First-principles data

We ran DFT-PBEsol on Hf4PbGeAs6 (I-42m) and found that its formation energy is -0.61 eV per atom. When Ca2BaSiO5 (P-42m, #111) is calculated with rigid-ion Morse (force field), the V/N is 15.6 A^3/atom.